{"formula": "ScZrNi2Pb2", "sg": "R3m, #160", "xc": "r²SCAN", "ρ [g/cm³]": 9.26, "energy above the lowest-energy combination of other phases [meV/atom]": -11, "cohesive energy Ec [eV per atom]": 4.58, "electronic DOS g(EF) [per eV per atom]": 0.53}
{"formula": "HgZr2TiS6", "sg": "P-3m1", "xc": "r²SCAN", "ρ [g/cm³]": 4.43, "energy above the lowest-energy combination of other phases [meV/atom]": 27, "cohesive energy Ec [eV per atom]": 4.92}
{"formula": "ordered Hg0.5Zn0.5O", "sg": "P63/mmc, #194", "xc": "r²SCAN+rVV10", "ρ [g/cm³]": 9.34, "energy above the lowest-energy combination of other phases [meV/atom]": 49, "cohesive energy Ec [eV per atom]": 3.04}
{"formula": "ThCr2Si2-type TbIr2Si2", "xc": "r²SCAN", "ρ [g/cm³]": 12.13, "energy above the lowest-energy combination of other phases [meV/atom]": -105, "electronic DOS g(EF) [per eV per atom]": 0.36}
{"formula": "Ag3RhCl6", "sg": "P-31c", "xc": "r²SCAN", "ρ [g/cm³]": 4.74, "energy above the lowest-energy combination of other phases [meV/atom]": 4, "cohesive energy Ec [eV per atom]": 2.92}
{"formula": "CsIn(SeO3)2", "sg": "R-3m, #166", "xc": "r²SCAN", "ρ [g/cm³]": 4.56, "cohesive energy Ec [eV per atom]": 3.90}
{"formula": "YPdPo", "sg": "F-43m", "xc": "r²SCAN+rVV10", "ρ [g/cm³]": 8.72, "energy above the lowest-energy combination of other phases [meV/atom]": 292, "cohesive energy Ec [eV per atom]": 4.60, "electronic DOS g(EF) [per eV per atom]": 0.75}
{"formula": "Th3O4Se2", "sg": "I4/mmm, #139", "xc": "r²SCAN", "ρ [g/cm³]": 9.57, "energy above the lowest-energy combination of other phases [meV/atom]": 4, "cohesive energy Ec [eV per atom]": 7.33}
{"formula": "Pa3O4N2Br", "sg": "R-3m, #166", "xc": "GGA-PBE", "ρ [g/cm³]": 9.32, "energy above the lowest-energy combination of other phases [meV/atom]": -61, "cohesive energy Ec [eV per atom]": 7.33}
{"formula": "PbCl2-type zirconium diantimonide", "xc": "GGA-PBEsol", "ρ [g/cm³]": 7.91, "electronic DOS g(EF) [per eV per atom]": 0.21}
{"formula": "NaLaFeH6", "sg": "F-43m, #216", "xc": "r²SCAN", "ρ [g/cm³]": 4.16, "energy above the lowest-energy combination of other phases [meV/atom]": -98, "cohesive energy Ec [eV per atom]": 3.13}
{"formula": "Na2GeS3", "sg": "C2/m", "measured": "Na2GeS3 (monoclinic, P21/c): density 2.51 g/cm³", "xc": "r²SCAN", "ρ [g/cm³]": 3.05, "cohesive energy Ec [eV per atom]": 3.33}
{"formula": "HfVMoGa4", "sg": "I-4m2, #119", "xc": "r²SCAN", "ρ [g/cm³]": 9.22, "energy above the lowest-energy combination of other phases [meV/atom]": 31, "cohesive energy Ec [eV per atom]": 4.36, "electronic DOS g(EF) [per eV per atom]": 0.49}
{"formula": "BaNiSn3", "sg": "I4mm, #107", "xc": "r²SCAN+rVV10", "ρ [g/cm³]": 7.27, "energy above the lowest-energy combination of other phases [meV/atom]": -2, "cohesive energy Ec [eV per atom]": 4.04, "electronic DOS g(EF) [per eV per atom]": 0.37}
{"formula": "BaTm2O4", "sg": "Pnma, #62", "xc": "r²SCAN", "ρ [g/cm³]": 8.59, "energy above the lowest-energy combination of other phases [meV/atom]": -11}
{"formula": "CsInS3", "sg": "P21/c, #14", "xc": "r²SCAN+rVV10", "ρ [g/cm³]": 3.69, "energy above the lowest-energy combination of other phases [meV/atom]": 66, "cohesive energy Ec [eV per atom]": 3.43}
{"formula": "ilmenite-type lithium metatantalate", "measured": "LiTaO3 (trigonal, R3c): density 7.454 g/cm³ (298 K, X-ray density)", "xc": "r²SCAN", "ρ [g/cm³]": 7.01, "energy above the lowest-energy combination of other phases [meV/atom]": 53, "cohesive energy Ec [eV per atom]": 6.50}
{"formula": "Fe2AlSi3", "sg": "P4/nmm, #129", "xc": "r²SCAN", "ρ [g/cm³]": 4.82, "energy above the lowest-energy combination of other phases [meV/atom]": 48, "cohesive energy Ec [eV per atom]": 4.72, "electronic DOS g(EF) [per eV per atom]": 0.27}
{"formula": "Cs4Rb6Cd2O7", "sg": "P-1, #2", "xc": "r²SCAN", "ρ [g/cm³]": 4.36, "energy above the lowest-energy combination of other phases [meV/atom]": 31, "cohesive energy Ec [eV per atom]": 2.70}
{"formula": "ScInO3", "sg": "R3c", "xc": "r²SCAN", "ρ [g/cm³]": 5.64, "energy above the lowest-energy combination of other phases [meV/atom]": 48, "cohesive energy Ec [eV per atom]": 5.80}
{"formula": "NaRh2ZnSb", "sg": "I4/mmm, #139", "xc": "r²SCAN+rVV10", "ρ [g/cm³]": 7.68, "cohesive energy Ec [eV per atom]": 3.89, "electronic DOS g(EF) [per eV per atom]": 0.59}
{"formula": "NpHg2Cd2", "sg": "R-3m", "xc": "r²SCAN", "ρ [g/cm³]": 11.75, "energy above the lowest-energy combination of other phases [meV/atom]": 28, "cohesive energy Ec [eV per atom]": 1.67, "electronic DOS g(EF) [per eV per atom]": 0.39}
{"formula": "Zn(H2PO2)2", "sg": "Pmma", "xc": "r²SCAN+rVV10", "ρ [g/cm³]": 2.63, "energy above the lowest-energy combination of other phases [meV/atom]": 47, "cohesive energy Ec [eV per atom]": 3.91}
{"formula": "Na4Zn3Sb2O10", "sg": "Cm", "xc": "r²SCAN", "ρ [g/cm³]": 5.06, "energy above the lowest-energy combination of other phases [meV/atom]": 56, "cohesive energy Ec [eV per atom]": 3.93}
{"formula": "SrLa3ZnGa5", "sg": "Amm2, #38", "xc": "r²SCAN", "ρ [g/cm³]": 5.83, "cohesive energy Ec [eV per atom]": 3.57, "electronic DOS g(EF) [per eV per atom]": 0.557}
{"formula": "Ca2GaPaO6", "sg": "P21/c, #14", "xc": "r²SCAN", "ρ [g/cm³]": 6.19, "energy above the lowest-energy combination of other phases [meV/atom]": 64, "cohesive energy Ec [eV per atom]": 6.22}
{"formula": "LaAcAl2O6", "sg": "Fm-3m, #225", "xc": "r²SCAN", "ρ [g/cm³]": 7.65, "energy above the lowest-energy combination of other phases [meV/atom]": 7, "cohesive energy Ec [eV per atom]": 6.77}
{"formula": "K2BeO2", "sg": "P21/c", "xc": "r²SCAN", "ρ [g/cm³]": 2.50, "energy above the lowest-energy combination of other phases [meV/atom]": 22, "cohesive energy Ec [eV per atom]": 4.22}
{"formula": "US2O9", "sg": "P-1", "xc": "r²SCAN+rVV10", "ρ [g/cm³]": 4.49, "energy above the lowest-energy combination of other phases [meV/atom]": -22, "cohesive energy Ec [eV per atom]": 5.15}
{"formula": "Rb2C2O4 (dirubidium oxalate)", "sg": "Pbam, #55", "xc": "r²SCAN", "ρ [g/cm³]": 3.34, "energy above the lowest-energy combination of other phases [meV/atom]": 5, "cohesive energy Ec [eV per atom]": 5.16}
{"formula": "ordered Zr0.5Ti0.5O2", "sg": "I-4m2, #119", "measured": "Zr0.5Ti0.5O2 (orthorhombic, Pbcn): density 5.15 g/cm³ (theoretical density from unit cell)", "xc": "r²SCAN", "ρ [g/cm³]": 4.37, "cohesive energy Ec [eV per atom]": 7.10}
{"formula": "K3FeO4 (potassium ferrate(V))", "sg": "Fmm2, #42", "xc": "r²SCAN+U", "ρ [g/cm³]": 2.87, "energy above the lowest-energy combination of other phases [meV/atom]": 35}